Calculated properties

Mo(110) (clean surface), reaction C3H9Si* → CH3* + C2H6Si* at a full inhibitor layer of chlorotrimethylsilane (bound by SiMe3Cl → SiC3H9* + Cl*; 2.0 per nm²), 1.54 nm² of surface per supercell / transition-state theory on rev-vdW-DF2//r2SCAN+rVV10 (remark: r2SCAN+rVV10 missed its lab check on layers' densities and losses; with estimated vibrations) / activation energy of the forward reaction from the local Arrhenius slope at 250 °C: 0.39 eV / log10[k₊ (s⁻¹)] for the forward reaction at 250 °C: 9.4 / log₁₀ of the forward reaction rate per surface site (s⁻¹) at 250 °C, back reaction ignored: 9.4
monoclinic HfO2(-111) hydroxylated to 2.3 OH/nm² at terminal sites and 2.3 OH/nm² at bridging sites, reaction C4H9S* + H* → BuSH at a full inhibitor layer of butanethiol (bound by BuSH + OH* → C4H9S* + H2O; 3.8 per nm²), 1.31 nm² of surface per supercell / transition-state theory on ωB97M-V//r2SCAN+rVV10 (remark: r2SCAN+rVV10 missed its lab check on layers' densities and losses; the saddle may be that of another motion) / activation energy of the forward reaction from the local Arrhenius slope at 250 °C: 0.87 eV / log10[k₊ (s⁻¹)] for the forward reaction at 250 °C: 4.8 / common logarithm of the rate coefficient for the reverse process (per second) at 250 °C: 10.5
clean TiN(100) surface, reaction C2F3O2* → CF3* + CO2 at a full inhibitor layer of CF3COOH (bound by CF3COOH → C2O2F3* + ½ H2; 5.6 per nm²), 1.78 nm² of surface per supercell / transition-state theory on r2SCAN+rVV10 (remark: this method missed its lab check on layers' densities and losses; a higher saddle may lie on the way; with estimated vibrations) / activation energy of the forward reaction from the local Arrhenius slope at 250 °C: 2.98 eV / logarithmic forward prefactor log10(ν_f/s⁻¹) at 250 °C: 13.2 / log10[k₊ (s⁻¹)] for the forward reaction at 250 °C: -15.5 / common logarithm of the rate coefficient for the reverse process (per second) at 250 °C: 2.7
bare CoSi2(111), ending in a Si-Co-Si trilayer, reaction C5H14NSi* → CH3* + C4H11NSi* at a full inhibitor layer of (dimethylamino)trimethylsilane (bound by SiMe3(NMe2) → SiC5H14N* + H*; 2.7 per nm²), 1.10 nm² cell / transition-state theory on rev-vdW-DF2//r2SCAN+rVV10 (remark: r2SCAN+rVV10 missed its lab check on layers' densities and losses; with estimated vibrations) / activation energy of the forward reaction from the local Arrhenius slope at 250 °C: 2.45 eV / log10[k₊ (s⁻¹)] for the forward reaction at 250 °C: -10.7
Co(0001) (clean surface), reaction C4H7O* → C3H7* + CO* at a full inhibitor layer of butanal (bound by butanal → C4H7O* + ½ H2; 6.1 per nm²), 1.47 nm² of surface per supercell / transition-state theory on rev-vdW-DF2//r2SCAN+rVV10 (remark: r2SCAN+rVV10 missed its lab check on layers' densities and losses; with estimated vibrations) / activation energy of the forward reaction from the local Arrhenius slope at 250 °C: 1.09 eV / log10[k₊ (s⁻¹)] for the forward reaction at 250 °C: 3.0 / log₁₀ of the forward reaction rate per surface site (s⁻¹) at 250 °C, back reaction ignored: 3.0
bare W(110), reaction C3H7O* → C3H6 + OH* at a full inhibitor layer of isopropanol (bound by iPrOH → C3H7O* + ½ H2; 4.0 per nm²), 1.48 nm² cell / transition-state theory on optB88-vdW//r2SCAN+rVV10 (remark: r2SCAN+rVV10 missed its lab check on layers' densities and losses; with estimated vibrations) / activation energy of the forward reaction from the local Arrhenius slope at 250 °C: 0.97 eV / log10[k₊ (s⁻¹)] for the forward reaction at 250 °C: 4.1 / common logarithm of the rate coefficient for the reverse process (per second) at 250 °C: 7.6 / log10 k_des (k_des in s⁻¹) for the gaseous product at 250 °C: 12.8
hydroxylated (0001) face of hexagonal wurtzite ZnO with OH in bridging positions at 5.6 groups per nm², reaction C6H6N* + H* → aniline at a full inhibitor layer of aniline (bound by aniline + OH* → C6H6N* + H2O; 4.9 per nm²), 1.44 nm² of surface per supercell / transition-state theory on rev-vdW-DF2//r2SCAN+rVV10 (remark: r2SCAN+rVV10 missed its lab check on layers' densities and losses; the initial surface has a lower form; the polar slab has an unscreened field) / activation energy of the forward reaction from the local Arrhenius slope at 250 °C: 1.54 eV / log10[k₊ (s⁻¹)] for the forward reaction at 250 °C: -1.9
amorphous Al2O3 with 7.2 OH per nm², reaction C7H5O2* + H* → PhCOOH at a full inhibitor layer of benzoic acid (bound by PhCOOH + OH* → C7H5O2* + H2O; 4.5 per nm²), 1.11 nm² cell / transition-state theory on r2SCAN+rVV10 (remark: this method missed its lab check on layers' densities and losses; one patch of a glass that a learned potential made; the saddle may be that of another motion; the slab has a lower form) / activation energy of the forward reaction from the local Arrhenius slope at 250 °C: 1.22 eV / logarithmic forward prefactor log10(ν_f/s⁻¹) at 250 °C: 13.4 / log10[k₊ (s⁻¹)] for the forward reaction at 250 °C: 1.7 / common logarithm of the rate coefficient for the reverse process (per second) at 250 °C: 11.5
Cu(111) (clean surface), reaction C2H5S* → C2H5* + S* at a full inhibitor layer of diethyl disulfide (bound by Et2S2 → 2 C2H5S*; 2.7 per nm²), 1.48 nm² of surface per supercell / transition-state theory on optB88-vdW//r2SCAN+rVV10 (remark: r2SCAN+rVV10 missed its lab check on layers' densities and losses; with estimated vibrations) / activation energy of the forward reaction from the local Arrhenius slope at 250 °C: 1.14 eV / log10[k₊ (s⁻¹)] for the forward reaction at 250 °C: 2.1 / log₁₀ of the forward reaction rate per surface site (s⁻¹) at 250 °C, back reaction ignored: 2.1
Ru(0001) (clean surface), reaction C2H5S2* → C2H4 + HS* + S* at a full inhibitor layer of 1,2-ethanedithiol (bound by ethanedithiol → C2H5S2* + ½ H2; 3.2 per nm²), 1.57 nm² of surface per supercell / transition-state theory on r2SCAN+rVV10 (remark: this method missed its lab check on layers' densities and losses; with estimated vibrations) / activation energy of the forward reaction from the local Arrhenius slope at 250 °C: 0.26 eV / logarithmic forward prefactor log10(ν_f/s⁻¹) at 250 °C: 13.9 / log10[k₊ (s⁻¹)] for the forward reaction at 250 °C: 11.4 / log₁₀ of the forward reaction rate per surface site (s⁻¹) at 250 °C, back reaction ignored: 11.4
hexagonal La2O3(0001) surface with a hydroxyl density of 10.0 OH/nm², reaction C6H6N* + H* → aniline at a full inhibitor layer of aniline (bound by aniline + OH* → C6H6N* + H2O; 3.3 per nm²), 1.20 nm² of surface per supercell / transition-state theory on HSE06-D3(BJ)//r2SCAN+rVV10 (remark: r2SCAN+rVV10 missed its lab check on layers' densities and losses; the slab has a lower form; the surface has many forms, and lower ones may exist) / activation energy of the forward reaction from the local Arrhenius slope at 250 °C: 0.78 eV / log10[k₊ (s⁻¹)] for the forward reaction at 250 °C: 5.8 / common logarithm of the rate coefficient for the reverse process (per second) at 250 °C: 10.6
bare Pt(111), reaction C5H14NSi* → CH2* + C4H12NSi* at a full inhibitor layer of (dimethylamino)trimethylsilane (bound by SiMe3(NMe2) → SiC5H14N* + ½ H2; 1.8 per nm²), 1.67 nm² cell / transition-state theory on optB88-vdW//r2SCAN+rVV10 (remark: r2SCAN+rVV10 missed its lab check on layers' densities and losses; with estimated vibrations) / activation energy of the forward reaction from the local Arrhenius slope at 250 °C: 0.78 eV / log10[k₊ (s⁻¹)] for the forward reaction at 250 °C: 5.4 / log₁₀ of the forward reaction rate per surface site (s⁻¹) at 250 °C, back reaction ignored: 5.4